Simulation summary

r²SCAN + spin-orbit coupling predicts that HgMgK2F6 in Fm-3m has a SOC-induced valence-band spin splitting of 0.00 meV, a valence-band spin-splitting strength αv of 0.00 eV Å, a spin splitting of the conduction band of 0.00 meV and a SOC-induced spin-splitting parameter α (conduction band) of 0.00 eV Å.